| Formula | Symmetry | Case | Functional | Remark | Highest phonon wavenumber at q = 0 (without LO–TO splitting) [1/cm] |
|---|---|---|---|---|---|
| Sn₂HfSiO₈ | Cmm2 | - | DFT-PBEsol | without LO-TO splitting | 805 |
| InBiNa₂S₄ | P2/m | same cell size and shape as Na₂BiInSe₄ | DFT-r2SCAN | without LO-TO splitting | 249 |